With DFT-PBE, we obtain for a neutral vacancy on the Sn sublattice (V_{Sn}) in Ge₃N₈Sn₃ (space group P-6) (periodic cell with 28 atoms) a mean outward displacement of first-shell atoms from the defect site of 0.024 Å and a largest displacement of a host atom of 0.362 Å.
Calculations on the CuHfRuTi (1 1 0) surface (space group P4mm) (4.4 Å slab) with DFT-PBEsol yield an average nearest-neighbor distance ⟨dNN⟩ of 2.490 Å, a slab thickness between the outermost nuclei of 2.312 Å and a shortest interatomic contact of 2.421 Å.